scalar-relativistic r²SCAN predicts that the isolated neutral In–Hg diatomic system (lowest electronic state identified) has an excitation energy from the lowest to the next electron configuration found at 0.4 Å of 0.81 eV, an excitation energy from the lowest to the next electron configuration found at 0.5 Å of 0.55 eV, an excitation energy from the lowest to the next electron configuration found at 0.6 Å of 0.54 eV, an excitation energy from the lowest to the next electron configuration found at 1 Å of 0.68 eV, an excitation energy from the lowest to the next electron configuration found at 1.2 Å of 0.13 eV and an excitation energy from the lowest to the next electron configuration found at 1.4 Å of 0.44 eV.
scalar-relativistic r²SCAN predicts that the isolated neutral Sc–Fe diatomic system (lowest electronic state identified) has an excitation energy from the lowest to the next electron configuration found at 0.25 Å of 0.16 eV, an excitation energy from the lowest to the next electron configuration found at 0.3 Å of 0.90 eV, an excitation energy from the lowest to the next electron configuration found at 0.35 Å of 0.25 eV, an excitation energy from the lowest to the next electron configuration found at 0.4 Å of 0.37 eV, an excitation energy from the lowest to the next electron configuration found at 0.5 Å of 0.29 eV and an excitation energy from the lowest to the next electron configuration found at 1.5 Å of 0.33 eV.
scalar-relativistic r²SCAN predicts that an isolated pair of neutral Be and Kr atoms (lowest electronic state found) has an excitation energy from the lowest to the next electron configuration found at 0.8 Å of 0.62 eV, an excitation energy from the lowest to the next electron configuration found at 1.2 Å of 0.92 eV, an excitation energy from the lowest to the next electron configuration found at 1.3 Å of 0.78 eV, an excitation energy from the lowest to the next electron configuration found at 1.4 Å of 0.66 eV, an excitation energy from the lowest to the next electron configuration found at 1.5 Å of 0.58 eV and an excitation energy from the lowest to the next electron configuration found at 1.6 Å of 0.55 eV.
scalar-relativistic r²SCAN predicts that the isolated neutral Li–Cu diatomic system (lowest electronic state identified) has an excitation energy from the lowest to the next electron configuration found at 0.3 Å of 0.16 eV, an excitation energy from the lowest to the next electron configuration found at 0.35 Å of 0.13 eV, an excitation energy from the lowest to the next electron configuration found at 0.4 Å of 0.11 eV, an excitation energy from the lowest to the next electron configuration found at 0.45 Å of 0.08 eV, an excitation energy from the lowest to the next electron configuration found at 0.5 Å of 0.04 eV and an excitation energy from the lowest to the next electron configuration found at 0.6 Å of 0.08 eV.
scalar-relativistic r²SCAN predicts that the isolated neutral Y–Sn diatomic system (lowest electronic state identified) has an excitation energy from the lowest to the next electron configuration found at 1.4 Å of 0.26 eV, an excitation energy from the lowest to the next electron configuration found at 1.5 Å of 0.18 eV, an excitation energy from the lowest to the next electron configuration found at 1.6 Å of 0.52 eV, an excitation energy from the lowest to the next electron configuration found at 2.2 Å of 0.46 eV, an excitation energy from the lowest to the next electron configuration found at 2.4 Å of 0.05 eV and an excitation energy from the lowest to the next electron configuration found at 2.6 Å of 0.13 eV.
scalar-relativistic r²SCAN gives an isolated pair of neutral Kr and Sb atoms (lowest electronic state found) an excitation energy from the lowest to the next electron configuration found at 0.7 Å of 0.10 eV, an excitation energy from the lowest to the next electron configuration found at 0.8 Å of 0.80 eV, an excitation energy from the lowest to the next electron configuration found at 2.4 Å of 0.49 eV, an excitation energy from the lowest to the next electron configuration found at 2.6 Å of 0.16 eV and an excitation energy from the lowest to the next electron configuration found at 2.8 Å of 0.65 eV.
scalar-relativistic r²SCAN gives the isolated neutral Si–Kr diatomic system (lowest electronic state identified) an excitation energy from the lowest to the next electron configuration found at 0.25 Å of 0.10 eV, an excitation energy from the lowest to the next electron configuration found at 0.45 Å of 0.84 eV, an excitation energy from the lowest to the next electron configuration found at 0.5 Å of 0.79 eV, an excitation energy from the lowest to the next electron configuration found at 0.6 Å of 0.09 eV, an excitation energy from the lowest to the next electron configuration found at 0.7 Å of 0.11 eV and an excitation energy from the lowest to the next electron configuration found at 0.8 Å of 0.09 eV.
scalar-relativistic r²SCAN gives an isolated pair of neutral Mn and Os atoms (lowest electronic state found) an excitation energy from the lowest to the next electron configuration found at 1.4 Å of 0.76 eV, an excitation energy from the lowest to the next electron configuration found at 1.5 Å of 0.75 eV, an excitation energy from the lowest to the next electron configuration found at 1.6 Å of 0.58 eV, an excitation energy from the lowest to the next electron configuration found at 1.8 Å of 0.13 eV and an excitation energy from the lowest to the next electron configuration found at 2 Å of 0.02 eV.